crystal & space group & method & m* of holes parallel to the (001) plane [m_e] \\
\hline
Fr2MgF4 & I4/mmm & DFT (r2SCAN) & 1.9 \\